Calculated properties

Q: What does r2SCAN+rVV10 give for CsVTeO<sub>5</sub> (P2<sub>1</sub>/c, No. 14)?
A: The volume is 17.7 Å³ per atom.

Q: What does r2SCAN+rVV10 give for ZnAu<sub>3</sub>O<sub>4</sub> (R-3m, No. 166)?
A: The volume is 17.6 Å³ per atom.

Task: estimate the r2SCAN result for LaAlWO<sub>6</sub> (P-31c, No. 163).
Answer: computed band gap 3.58 eV

Q: What does r2SCAN give for SrHg<sub>4</sub>In<sub>2</sub> (I4/mmm, No. 139)?
A: The formation energy is -0.24 eV per atom.

Task: estimate the r2SCAN result for Ba4NiFeMo2O12 (P4/mmm).
Answer: formation energy -2.54 eV per atom

Task: estimate the r2SCAN result for the (001) face of Mg<sub>3</sub>Mo<sub>2</sub>O<sub>9</sub> (Pnma, No. 62).
Answer: surface energy 0.52 J/m²

Q: What does HSE06 give for HfSb6SiTe12 (P3m1)?
A: The computed band gap is 0.99 eV.

Task: estimate the r2SCAN result for the (211) face of Y<sub>4</sub>Rh<sub>3</sub> (I-43d, No. 220).
Answer: surface energy 1.20 J/m²

Q: What does r2SCAN+rVV10 give for Ag7Bi8As9 (P21/m)?
A: The net magnetic moment is 0.00 μB per atom.

Task: estimate the r2SCAN+rVV10 result for Ba<sub>2</sub>YO<sub>3</sub> (P-3m1, No. 164).
Answer: volume 17.8 Å³ per atom

Task: estimate the r2SCAN+rVV10 result for Cs2InGaF6 (Fm-3m).
Answer: volume 18.5 Å³ per atom

Task: estimate the r2SCAN+rVV10 result for CuHgCdTe3 (C2/m).
Answer: net magnetic moment 0.00 μB per atom

Task: estimate the r2SCAN result for Ni<sub>2</sub>ZnGe<sub>3</sub> (Pn-3m, No. 224).
Answer: net magnetic moment 0.00 μB per atom

Task: estimate the HSE06 result for a neutral O vacancy in SrNb2O4 (Pbcm).
Answer: energy of a vacancy of the most electronegative element 5.73 eV and change of the net moment by a vacancy 0.00 μB

Q: What does r2SCAN give for He<sub>i</sub> in LuNb<sub>3</sub>O<sub>6</sub> (P6<sub>3</sub>22, No. 182) (remark: in a cell of 20 atoms)?
A: The binding energy of one added He atom is -0.52 eV and the volume that one added He atom takes up is 2.4 Å³.

Q: What does r2SCAN give for HfGe<sub>2</sub> (P-4m2, No. 115)?
A: The net magnetic moment is 0.00 μB per atom.

Q: What does r2SCAN give for Cs<sub>2</sub>Rb<sub>2</sub>Ge<sub>4</sub>Nb<sub>2</sub>O<sub>15</sub> (C2, No. 5)?
A: The net magnetic moment is 0.00 μB per atom.

Q: What does HSE06 give for Zr<sub>2</sub>N<sub>2</sub>Se (I4/mmm, No. 139)?
A: The computed least direct gap is 1.96 eV, the computed band gap with spin-orbit coupling is 1.31 eV, the density is 6.00 g/cm³ and the energy above competing phases is 194 meV/atom.

Q: What does HSE06 give for kotoite-type Cd<sub>3</sub>(BO<sub>3</sub>)<sub>2</sub>?
A: The computed band gap is 3.23 eV.

Task: estimate the r2SCAN result for RbAlTi<sub>3</sub>O<sub>8</sub> (Cm, No. 8).
Answer: formation energy -3.19 eV per atom

Q: What does r2SCAN give for HgMnTe3O12 (P2)?
A: The formation energy is -1.06 eV per atom.

Task: estimate the r2SCAN result for the (101) surface of KBa4LaIn4O12 (Cmmm).
Answer: surface energy 0.87 J/m²

Task: estimate the r2SCAN result for BaSc<sub>6</sub>Zr<sub>3</sub>C<sub>6</sub> (C2/m, No. 12) (remark: the magnetic order is undecided).
Answer: largest atomic moment 0.13 μB, magnetisation 0.05 T and size of the spin polarisation at Fermi level 4 %

Task: estimate the r2SCAN+rVV10 result for KAc2AsTe2 (P-3m1).
Answer: formation energy -1.75 eV per atom